First-principles data

Compound & Space group & System & Theory & Result \\
\hline
MgZnO2 & P3m1, #156 & +0.5% (0001) biaxial strain & PBE & energy relative to the unstrained cell 0.335 meV/atom; mean in-plane stress, positive in tension 0.971 GPa \\
GaS & - & ultrathin sheet & LAK & ionization potential 6.62 eV \\